Within rev-vdW-DF2, the (111) surface of Rh2Si (Pnma) (outer planes as cut: Rh/Rh/Rh/Rh at depths of 0.0/0.2/0.3/0.5 Å, axes: 5.5 × 3.9 × 7.4 Å) (remark: not checked against measurements) is found to have a work function of 4.86 eV.